Simulation summary

When wurtsalt ZnZrN2 in P3m1 (temperature: 300, grain: 2, mass of: Zn, mass: 28.0) is calculated with Boltzmann equation in r2SCAN, with Zn's mass set to 28, the mean LTC at room temperature and 2 nm grain size from BTE calculations with the r2SCAN meta-GGA after changing one element's atomic mass is 1.57 W m⁻¹ K⁻¹.